DFT results

- Ru₃IrO₈ [Immm]: r2SCAN meta-GGA average on-site force constant of Ru 480 N/m, average on-site force constant of Ir 636 N/m, average on-site force constant of O 271 N/m
- NdSbO4 [P21/c]: r2SCAN meta-GGA main Raman peak position 720 cm-1, percent area of the most intense Raman band 22, absolute Raman scattering efficiency of the strongest line 150 ×10⁻⁹ per cm per sr, total Raman scattering efficiency S 660 ×10⁻⁹ per cm per sr, average electronic permittivity ε_el 4.14
- phenacite (beryllium silicate), electron transport: r2SCAN with spin–orbit coupling (PF/τ)_max (300 K) 3.0 ×10¹⁰ W/(m K² s), (PF/τ)_max (600 K) 8.2 ×10¹⁰ W/(m K² s), (PF/τ)_max (900 K) 15 ×10¹⁰ W/(m K² s)
- MoRu3 [P-6m2]: r2SCAN meta-GGA superconducting transition temperature for μ* = 0.10 11 K, superconducting transition temperature for μ* = 0.16 6.6 K
- Ni₃VO₄(AsO₄) [C2/m]: r2SCAN+U one-dimensional rms displacement of Ni atoms at 0 K 0.039 Å, one-dimensional rms displacement of V atoms at 0 K 0.036 Å, one-dimensional rms displacement of As atoms at 0 K 0.033 Å, one-dimensional rms displacement of O atoms at 0 K 0.054 Å
- CsAuS [Cmcm]: r2SCAN+rVV10 one-dimensional rms displacement of Cs atoms at 0 K 0.051 Å, one-dimensional rms displacement of Au atoms at 0 K 0.043 Å, one-dimensional rms displacement of S atoms at 0 K 0.060 Å
- ZnInRhO₄ [Imma], 600 K: r2SCAN meta-GGA intragrain lattice thermal conductivity along a for a grain size of 100 nm 6.7 W/mK, b-axis κ_ph within one 100 nm crystallite 5.5 W/mK, intragrain lattice thermal conductivity along c for a grain size of 100 nm 5.1 W/mK
- CuInGeS₄ [I4̄]: r2SCAN meta-GGA 298 K rms displacement ⟨u_c²⟩^(1/2) of sulfur atoms 0.112 Å, 298 K rms displacement ⟨u_⊥c²⟩^(1/2) of sulfur atoms 0.105 Å
- La₂CuSnO₆ [P2₁/m]: r2SCAN meta-GGA (remark: without LO-TO splitting) highest Γ-point phonon frequency 700 cm-1
- Ag₂GeTe₃ [Cc], positive charge carriers (holes): r2SCAN with spin–orbit coupling (remark: The undoped crystal's own electrons and holes change the coefficient by 10 μV/K or more up to 10¹⁹ per cm³ at 300 K, up to 10¹⁹ at 600 K and up to 10²⁰ at 900 K, and the second set's often at heavier doping and lower temperature too. Those values, of which some even have their sign reversed, hang on the gap, and on giving electrons and holes the same relaxation time. r2SCAN usually makes a gap too narrow. HSE06 gives these bands a gap of 0.27 eV) S at carrier concentration 1e+18 cm⁻³ and T = 600 K -37 uV/K, S at carrier concentration 1e+19 cm⁻³ and T = 600 K 84 uV/K, S at carrier concentration 1e+20 cm⁻³ and T = 600 K 180 uV/K, S at carrier concentration 1e+21 cm⁻³ and T = 600 K 67 uV/K
- BiMn3(BO3)4 [C2]: r2SCAN+U centroid of the Bi-projected phonon DOS 96 cm-1, centroid of the Mn-projected phonon DOS 278 cm-1, centroid of the B-projected phonon DOS 879 cm-1, centroid of the O-projected phonon DOS 496 cm-1
- HgB4O7 [Pmn21], at 600 K: r2SCAN meta-GGA phonon frequency at 50% of cumulative κ_lat (grain size 100 nm) 316 cm-1, phonon frequency at 90% of cumulative κ_lat (grain size 100 nm) 687 cm-1
- double perovskite Sr₂TbRuO₆, 300 K: r2SCAN meta-GGA lattice thermal conductivity κ_L in the a direction 3.0 W/mK, b-direction phonon thermal conductivity k_ph 3.0 W/mK, c-axis lattice thermal conductivity 3.0 W/mK
- RbY₂CuS₄ [Cmcm], 300 K: r2SCAN meta-GGA cubic anharmonic force as a percentage of the harmonic force at classical thermal displacements 20, 4ph percentage of the scattering rate of heat-carrying modes 12, off-diagonal contribution to lattice thermal conductivity in percent 5
- SbO(AsO₄) [P2₁2₁2₁], 600 K: r2SCAN meta-GGA 50% quantile of the κ_L-weighted phonon frequency distribution 55 cm-1, 90% quantile of the κ_L-weighted phonon frequency distribution 140 cm-1
- Pt₂Ge₃ [Pnma], positive charge carriers (holes): r2SCAN with spin–orbit coupling (remark: The undoped crystal's own electrons and holes change the coefficient by 10 μV/K or more up to 10²¹ per cm³ at 300 K, up to 10²¹ at 600 K and up to 10²¹ at 900 K, and the second set's often at heavier doping and lower temperature too. Those values, of which some even have their sign reversed, hang on the overlap, and on giving electrons and holes the same relaxation time) S at carrier concentration 1e+18 cm⁻³ and T = 300 K -3 uV/K, S at carrier concentration 1e+19 cm⁻³ and T = 300 K -3 uV/K, S at carrier concentration 1e+20 cm⁻³ and T = 300 K -3 uV/K, S at carrier concentration 1e+21 cm⁻³ and T = 300 K -1 uV/K